DFT results

tin silicide Sn2Si3 (space group R3m)
functional: r2SCAN+SOC
density of states within about 0.4 eV of the Fermi level: 0.038 states/eV per atom

nickel rhodium silicide Ni3RhSi8 (space group Pm-3m)
functional: LDA
density of states within about 0.4 eV of the Fermi level: 0.201 states/eV per atom

Sc-Hf-Zr-Ni compound Sc3HfZr2Ni6 (space group C2/m), (001) biaxial strain, ε = -1%
functional: r2SCAN+rVV10
density of states within about 0.4 eV of the Fermi level: 0.776 states/eV per atom
energy relative to the unstrained cell: 1.669 meV/atom
mean in-plane stress, positive in tension: -1.681 GPa

lanthanum tin lead oxide La4Sn3PbO4 (space group I4mm)
functional: PBEsol
remark: doubtful
density of states within about 0.4 eV of the Fermi level: 0.307 states/eV per atom

Ca2La2AlGa3Si4 (space group Cm)
functional: HSE06
density of states within about 0.4 eV of the Fermi level: 0.332 states/eV per atom
energy of mixing from CaLaAl2Si2 and CaLaGa2Si2 in the P-3m1 structure: 1.630 meV/atom

Ag-Y-Al-In compound Ag3Y6Al2In (space group Immm), with the lattice vectors of Mg3Y6Al2In
functional: HSE06
density of states within about 0.4 eV of the Fermi level: 0.493 states/eV per atom

In6N3OS2 (space group C2/m)
functional: HSE12s+SOC
density of states within about 0.4 eV of the Fermi level: 0.221 states/eV per atom

hcp Ca (space group P63/mmc)
functional: PBEsol
density of states within about 0.4 eV of the Fermi level: 1.503 states/eV per atom
shear modulus (Hill average): 9.47 GPa
Young's modulus (Hill average): 24.20 GPa
elastic constant C11: 31.11 GPa
elastic constant C12: 14.50 GPa
elastic constant C13: 7.46 GPa
experiment: Ca (fcc, Fm-3m): shear modulus = 7.5 GPa, Young's modulus = 20 GPa

In2Ge2Ga2Te5Se (space group Amm2)
functional: LDA
density of states within about 0.4 eV of the Fermi level: 0.378 states/eV per atom

NiPt2Au9 (space group C2/m), +1.5% biaxial strain in the (001) plane
functional: r²SCAN
density of states within about 0.4 eV of the Fermi level: 0.518 states/eV per atom
energy relative to the unstrained cell: 3.449 meV/atom
mean in-plane stress, positive in tension: 2.204 GPa

rock-salt indium monoarsenide (space group Fm-3m)
functional: r²SCAN
density of states within about 0.4 eV of the Fermi level: 0.460 states/eV per atom

Cu3S2 (space group R32)
functional: AM05
density of states within about 0.4 eV of the Fermi level: 0.725 states/eV per atom

iron nickel cobalt germanide FeNiCo2Ge8 (space group Immm)
functional: OFR2
density of states within about 0.4 eV of the Fermi level: 0.434 states/eV per atom

scandium cobalt iridium boride ScCoIr2B2 (space group Cccm), +2% equibiaxial strain in (010), other strain components zero
functional: LDA
density of states within about 0.4 eV of the Fermi level: 0.506 states/eV per atom

Ta-Ag-Al compound TaAgAl (space group Imma)
functional: r2SCAN+D3(BJ)
density of states within about 0.4 eV of the Fermi level: 0.495 states/eV per atom

GePd4Si (space group Imma)
functional: PBEsol
density of states within about 0.4 eV of the Fermi level: 0.198 states/eV per atom
shear modulus (Hill average): 48.68 GPa
Young's modulus (Hill average): 134.0 GPa
highest zone-centre vibration of the computed cell: 407.8 cm⁻¹
energy of mixing from Pd2Si and Pd2Ge in the P4/nmm structure: 4.395 meV/atom
Poisson's ratio (Hill average): 0.376

rock-salt vanadium(IV) carbide
functional: SCAN
density of states within about 0.4 eV of the Fermi level: 0.533 states/eV per atom

Mo8CrW (space group P-1)
functional: HSE06
density of states within about 0.4 eV of the Fermi level: 0.480 states/eV per atom
highest zone-centre vibration of the computed cell: 283.7 cm⁻¹

magnesium ruthenium oxide MgRuO4 (space group Pnc2)
functional: r²SCAN
density of states within about 0.4 eV of the Fermi level: 0.629 states/eV per atom

MgScAg4 (space group F-43m)
functional: HSE06
density of states within about 0.4 eV of the Fermi level: 0.455 states/eV per atom
shear modulus (Hill average): 36.89 GPa
Young's modulus (Hill average): 96.05 GPa
elastic constant C11: 118.4 GPa
elastic constant C12: 62.00 GPa
elastic constant C44: 44.14 GPa

Hf-Ag-Au compound Hf6Ag5Au (space group Cmm2)
functional: PBEsol
density of states within about 0.4 eV of the Fermi level: 0.498 states/eV per atom
shear modulus (Hill average): 59.37 GPa
Young's modulus (Hill average): 155.6 GPa
Poisson's ratio (Hill average): 0.310
longitudinal speed of sound in a polycrystal: 4.030 km/s
transverse speed of sound in a polycrystal: 2.114 km/s

GeP2 (germanium diphosphide) (space group Pa-3), at 4 GPa
functional: PBEsol
density of states within about 0.4 eV of the Fermi level: 0.224 states/eV per atom

Y-Au-Zn compound Y3Au2Zn (space group P4/mmm)
functional: vdW-DF-C09
density of states within about 0.4 eV of the Fermi level: 0.740 states/eV per atom

tantalum silver chloride Ta2AgCl12 (space group P-1)
functional: rVV10
remark: doubtful: the average over energy may be far from the value at the Fermi level itself, and can even change the other way
density of states within about 0.4 eV of the Fermi level: 0.260 states/eV per atom